With B2GP-PLYP-D3(BJ)//ωB97X-D3(BJ), we obtain for gaseous PbF3 (name: lead trifluoride) (remark: not checked against measurements) a vertical ionization energy of 11.76 eV, an adiabatic ionisation energy of 10.92 eV, a vertical electron affinity (VEA) of 4.58 eV, an adiabatic electron affinity EA_ad of 5.14 eV and a vertical detachment energy (VDE) of the anion of 5.51 eV.
Calculations on gaseous IrBr(CO)3 (name: bromotricarbonyliridium) with PBE0-D3(BJ)//ωB97X-D3(BJ) (remark: not checked against measurements) yield a vertical ionization energy of 9.07 eV, an adiabatic ionisation energy of 8.91 eV, a vertical electron affinity (VEA) of 1.48 eV, an adiabatic electron affinity EA_ad of 1.77 eV and a vertical detachment energy (VDE) of the anion of 2.15 eV.
Calculations on gaseous HfCl2Br2 (name: dibromodichlorohafnium) with r2SCAN-D4//ωB97X-D3(BJ) (remark: not checked against measurements) yield a vertical ionization energy of 10.50 eV, an adiabatic ionisation energy of 10.40 eV, a vertical electron affinity (VEA) of 0.65 eV, an adiabatic electron affinity EA_ad of 1.20 eV and a vertical detachment energy (VDE) of the anion of 2.25 eV.
With B2GP-PLYP-D3(BJ)//ωB97X-D3(BJ), we obtain for gaseous WO2(OiPr)2 (name: diisopropoxodioxotungsten) (remark: not checked against measurements; spin-contaminated) a vertical ionization energy of 10.59 eV.